formula & case & functional & remark & result \\
\hline
Si(100)-(2×1), with one H on each dimer atom & band of the Mo-Si stretch of Si bonded to Mo and three Si (mixed with the motion of the slab's own bonds; one mode per cell) at the reacting site after the step Si-H* + Mo(NtBu)2(NMe2)2 → Si-Mo(NtBu)2(NMe2)* + HNMe2, 1.2 nm² cell & rev-vdW-DF2 & not checked against measurements; the product may have lower forms & infrared intensity (per cell, field normal to the surface) 0.0 km/mol \\
CHC(CH)O adsorbed on Al/Ru-terminated RuAl(110) & - & rev-vdW-DF2 & - & shortest bond from adsorbate C to surface Al 2.12 Å; shortest bond from adsorbate C to surface Ru 2.13 Å; C-H bond length within the adsorbate 1.10 Å; longest C-C bond length within the adsorbate 1.55 Å; C-O bond length within the adsorbate 1.22 Å \\